crystal  symmetry  system  functional  remark  result
amorphous Si3N4 film surface with NH2 and NH site densities of 4.3 and 4.3 nm⁻², respectively  -  reaction [C5H7O2]* + Mo(cht)(CO)3 → [C5H7O2]Mo(cht)(CO)2* + CO (Mo(cht)(CO)3 = tricarbonyl(cycloheptatriene)molybdenum) at a full inhibitor layer of acetylacetone (enol) (bound by Hacac + NH2* → C5H7O2* + NH3; 3.4 per nm²), less one molecule per cell,, 1.16 nm² cell  r2SCAN+rVV10  an unconfirmed saddle; one patch of a glass that a learned potential made; the slab has a lower form  atoms-in-molecules (AIM) charge of the reacting O atom at the transition state -1.23 e; atoms-in-molecules (AIM) charge of the reacting Mo atom at the transition state 1.48 e; atoms-in-molecules (AIM) charge of the reacting C atom at the transition state 1.08 e
bare Ir(111)  -  Si atom (bonded to 2 N and 2 C) of intact adsorbed SiMe2(NMe2)2, coverage 0.98 per nm²  RPBE ΔSCF on r2SCAN+rVV10 geometries  not checked against measurements; the hole is probably overscreened in this small cell  core-level Si 2p3/2 binding-energy shift (relative to Si bonded to 2 N and 2 C in gaseous SiMe2(NMe2)2, after adding the adsorbate-free surface's work function) 1.25 eV
PtSi  Pnma  free-standing 0.64 nm diameter [100] nanowire, 12 atoms per repeat, as Pt6Si6  RPBE on rescaled r2SCAN geometries  partly reconstructed from the ideal cut  electronic DOS per atom at the Fermi energy (smearing applied, Fermi energy in the bandgap) 0.0083 states/(eV atom)
monoclinic O2Zr  -  Os_Zr, net spin 2 μB at charge 0 and 1 μB at charge -1  r2SCAN  the host also self-traps holes; such energies were too low in their lab check  E_em for hole capture at q = -1 (vertical, if radiative) 2.14 eV; vertical excitation energy from the VBM to the defect level, initial charge state 0 3.61 eV
aqueous conversion of [Co(C6H5O)(H2O)5]⁺ (octahedral, quartet, ligand bound by 1 phenolic O) to [Co(C6H5O)(H2O)4]⁺ (trigonal bipyramidal, quartet, ligand bound by 1 phenolic O)  -  balanced by liquid water; ligand, in any protonation state: phenolate  PBE0-D3(BJ)/SMD//B3LYP-D4 with no outer waters  not checked against measurements  Gibbs energy change under standard-state conditions at 25 °C 8.6 kJ/mol
cubic (zinc blende) AlN with 4.17% cation substitution by Ti and 4.17% anion substitution by C  -  stress-free, one quasi-random Al46Ti2C2N46 cell  HSE06 on r2SCAN+rVV10 geometries  not checked against measurements  valence band edge relative to the wurtzite VBM, with levels aligned at the anions -0.04 eV; E_CBM − E_CBM(wurtzite), aligned at the anions -0.96 eV
amorphous InGaZnO4 of low density (5.24 g/cm³)  -  In atom (with a share of the trapped electrons; neighbours O at 2.13, 2.14 and 2.15 Å; nearest metal Ga at 2.64 Å; 2.62 Å from the defect) at interstitial H (charge -1; as a hydroxyl; nearest metals Zn at 2.5 Å, Ga at 2.5 Å, In at 2.6 Å, In at 2.7 Å and Zn at 3.0 Å)  r2SCAN  a learned potential made the glass; metals trap two of the electrons, and in HSE06 such forms are almost never as stable as charge +1; includes a lasting rearrangement of the glass  change in s-orbital occupation in the atomic sphere relative to the same atom in the defect-free structure 0.15
aqueous equilibrium [SiO(OH)3]⁻ + C6H6O3 ⇌ [Si(C6H5O3)(OH)4]⁻  -  ligand, in any protonation state: maltolate  LC-ωPBE-D3(BJ)/SMD//B3LYP-D4 with no outer waters  not checked against measurements, and ωB97M-V/SMD's mean absolute error on binding constants is 8.1 log units  log K value for the reaction at 25 °C -2.4
hydroxylated w-ZnO(0001) with 5.6 bridging OH nm⁻²  -  HfCl4 adsorbed, 1.08 nm² cell  r2SCAN+rVV10  includes a rearrangement of the surface; the polar slab has an unscreened field  dipole moment change per cell upon adsorption (positive end outward = positive) -1.14 e Å; ΔE_ZPE of adsorption 0.10 eV
one Al atom on a substrate-free 1H-MoS2 single layer with an isolated S vacancy in the upper atomic plane of S  -  -  RPBE on r2SCAN+rVV10 geometries  the same calculation in r2SCAN+rVV10 missed its lab check  E_ads at the most favorable site, referenced to the isolated atom, positive for binding 2.10 eV; E_TS − E_free atom for penetration through the sheet 2.11 eV; energy of the most strongly bound site measured from the adatom state on the pristine sheet -1.11 eV; energy of the penetration transition state referenced to the adatom on the pristine sheet 3.10 eV
vacuum-separated Hf0.5Zr0.5O2 (101) slab containing 8 cation planes and constructed from the non-centrosymmetric orthorhombic structure (space group Pca2_1)  -  polar axis c, Hf and Zr in alternate planes, with 1 × (O replaced by NH) on each face per 37 Å² cell  one-shot HSE06 on r2SCAN+rVV10 orbitals and geometries  not checked against measurements; sensitive to the arrangement of H; the k-mesh can miss a band edge  electron affinity from the bulk CBM at the positive polar surface 0.43 eV; E_ea relative to the bulk conduction-band edge (negatively polarised face) 2.02 eV
cubic Cu  Fm-3m  random distribution of interstitial nitrogen, 5.8 per 100 lattice sites  PBEsol  -  root-mean-square displacement of atoms from their ideal lattice positions 0.08 Å; largest principal strain against the perfect crystal at equal volume (in any cell, uncertain by up to 2 points) 0.5 %; average CN (interstitial–Cu) 6
tetragonal PdO  P42/mmc  -  optB88-vdW//rev-vdW-DF2  not checked against measurements; counts from a falsely ferromagnetic state of an element  Δ_fH at T = 298 K, harmonic, referenced to Pd(s) + O2(g) at p(O2) = 1 bar -0.610 eV per atom
two-atom system of uncharged Sr and Cs in free space  -  lowest electronic state found, relative to the separate atoms  scalar-relativistic LDA  not checked against measurements  interaction energy at a separation of 2.4 Å 3.378 eV; interaction energy at a separation of 2.6 Å 2.084 eV; interaction energy at a separation of 2.8 Å 1.362 eV; interaction energy at a separation of 3 Å 0.923 eV; interaction energy at a separation of 3.25 Å 0.586 eV; interaction energy at a separation of 3.5 Å 0.320 eV
monoclinic HfO2  P21/c  interstitial H next to interstitial H, charge 0, C1 symmetry, local vibrational mode: the highest of 4, mainly a stretch of H-H  r2SCAN  -  1D anharmonic fundamental frequency along this mode 4055 cm^-1; first-overtone band position including anharmonicity 7882 cm^-1; anharmonic fundamental frequency with both H atoms replaced by D 2916 cm^-1; frequency ratio r = ω_H/ω_D including anharmonicity 1.391; relative anharmonic shift from the harmonic wavenumber -5.3 %
Σ3 CSL asymmetric tilt boundary in bcc Nb (GB planes (110) and (114), rotation axis [1-10])  -  -  LAK + Landauer transport  the same calculation in r2SCAN missed its lab check  ASR (area-specific resistance) 0.574 fΩ m²; mean electron reflection probability for incidence from the (110) grain 50.8 %; mean electron reflection probability for incidence from the (114) grain 52.6 %; G/A (Landauer) 0.9016 ×10¹⁵ S/m²
Mo(111) with adsorbed CHCH(C)O  -  -  rev-vdW-DF2  -  q_Bader(ads) -2.29 e; adsorption-induced work function change at a coverage of one adsorbate per 1.2 nm² -0.08 eV; largest harmonic frequency of the adsorbed species 2939 cm^-1
a-SiO2 (4.1 OH/nm²)  -  reaction O-H* + Ru(EtCp)(dmpd) → O-Ru(EtCp)* + Hdmpd (Ru(EtCp)(dmpd) = (2,4-dimethylpentadienyl)(ethylcyclopentadienyl)ruthenium) at a full inhibitor layer of bis(dimethylamino)dimethylsilane (bound by SiMe2(NMe2)2 + H* → SiC4H12N* + C2H7N; 2.1 per nm²), less one molecule per cell,, 1.45 nm² cell  optB88-vdW//r2SCAN+rVV10  not checked against measurements; one patch of a glass that a learned potential made; the reference layer relaxed to a lower form; the slab has a lower form  ΔE, separated reactants → adsorbed products -0.40 eV; reaction energy including product desorption, relative to the separated reactants 0.88 eV
cubic BeTe  F-43m  extrinsic stacking fault (ESF) on (111), repeated every 52 Å  TASK on r2SCAN geometries  not checked against measurements; a shift away from the gap comes only from the repetition  calculated decrease in band gap -0.017 eV; valence-band offset relative to the perfect crystal (positive when the edge is higher) 0.014 eV; ΔE_c relative to the perfect crystal (positive = higher in energy) 0.032 eV
tetragonal BaCd4Pt2  P4_2/mnm  r2SCAN structure  r2SCAN  -  average Fermi velocity 8.19 ×10⁵ m/s
gas-phase reaction SiF3N(CH3)2 → CH3NCH2 + SiHF3  -  -  ωB97M-V//PBE0-D3(BJ)  not checked against measurements  ΔH_rxn at 298 K 170.6 kJ/mol
tetragonal GeO2  -  V_Ge, charge -2, spin 1, about Ci symmetry, nucleus: Ge with 6 O at 1.77 to 1.95 Å, 3.5 Å from the atom with the most spin, mean of 2 alike  DD-PBE0 on HSE06 geometries  -  C_Q(⁷³Ge) 47.8 MHz; spin density integrated over the atom's Voronoi cell -0.001 electrons
clean p(2×2)-reconstructed Si0.5Ge0.5(100) surface with asymmetric dimers  -  C atom (bonded to 3 H and O) of intact adsorbed MeOH, coverage 0.82 per nm²  HSE06 ΔSCF on r2SCAN+rVV10 geometries  one random arrangement of the alloy; less sure, as electrons probably drifted into a level that the hole pulls down  C 1s BE (vs. E_vac of the adsorbate-free surface, one-point calibration to experiment) 292.14 eV
Al solute at the (11-21)[1-100] symmetrical tilt grain boundary in hcp Ru  -  one solute atom per 0.84 nm²  r2SCAN  not checked against measurements; the host has moments that may be an artifact  segregation energy to the free surface, referenced to a substitutional solute in bulk Ru, most favourable site on either fracture surface (negative favours segregation) -1.39 eV
sapphire (Al2O3)  -  Si_i, charge +4, no free-carrier scattering, 1e20 defects/cm³  HSE06 (partly with r2SCAN force constants) + T-matrix and Boltzmann transport  the same calculation in r2SCAN missed its lab check on dopants that give free carriers; the defect's scattering is probably a little low  ⟨τ_ph-def⁻¹⟩ at 2 THz (IFC perturbation only) 3.0 ns⁻¹; ⟨τ_ph-def⁻¹⟩ at 3 THz (IFC perturbation only) 15 ns⁻¹; ⟨τ_ph-def⁻¹⟩ at 4 THz (IFC perturbation only) 48 ns⁻¹; ⟨τ_ph-def⁻¹⟩ at 6 THz (IFC perturbation only) 310 ns⁻¹; ⟨τ_ph-def⁻¹⟩ at 8 THz (IFC perturbation only) 260 ns⁻¹; ⟨τ_ph-def⁻¹⟩ at 12 THz (IFC perturbation only) 290 ns⁻¹
pseudomorphic Fe on Ru(0001)  -  3 monolayers  r2SCAN+rVV10  -  work function 4.60 eV; nearest-neighbour distance between first-layer atoms and substrate Ru atoms 2.59 Å; mean Bader charge per first-layer atom 0.18 e; magnitude of the Hirshfeld spin population N↑ − N↓ per atom in the top layer 3.05 μ_B; ε_d − E_F (top layer) -1.31 eV
2H-MoS2  P63/mmc  Cl on S's site next to interstitial H, 2H polytype, at the measured lattice, charge 0, Cs symmetry, local vibrational mode: the 2nd highest of 5, a bend or wag of H across its bonds to Mo and Cl  r2SCAN  -  harmonic frequency 738 cm^-1; harmonic frequency with the defect's H replaced by D 539 cm^-1
W adatom on freestanding 1L-WS2 (2H, biaxial strain ε = +2%)  -  -  r2SCAN+rVV10  -  most stable charge state for E_F at midgap 0.00 e
the gas-phase reaction InMe2(iBu) → InMe2 + iBu  -  -  a collision-limit estimate on CCSD(T)//PBE0-D3(BJ)  not checked against measurements  upper-bound log10 k(p→∞) at 200 °C, with k in s⁻¹ -8.5; upper-bound log10 k(p→∞) at 300 °C, with k in s⁻¹ -3.5; upper-bound log10 k(p→∞) at 400 °C, with k in s⁻¹ 0.0
the gas-phase dissociative electron attachment e⁻ + AlI → Al + I⁻  -  -  CCSD(T)//ωB97X-D3(BJ)  not checked against measurements  0 K thermochemical threshold energy 0.68 eV
bare TiN(100)  -  reaction ethanedithiol → C2H5S2* + H* (by S-H scission, on the surface's metal atoms; ethanedithiol = 1,2-ethanedithiol), 1.16 nm² cell  r2SCAN+rVV10  this method missed its lab check on barriers; a structure isn't fully relaxed; its electronic state is in doubt  activation energy from the adsorbed state 0.56 eV
Pca2₁ HfO2 with 6.25% Ce on the cation sites  -  stress-free, one quasi-random Hf30Ce2O64 cell  HSE06 on r2SCAN+rVV10 geometries  not checked against measurements  calculated energy band gap (counting any defect levels) 4.02 eV